| crystal | system | method | work function [eV] |
|---|---|---|---|
| Ti-Ni compound Ti2Ni | (101)-oriented film, about 14 Å thick ({310} on the underlying cubic axes), with Zr for the outermost Ti | LDA | 2.76 |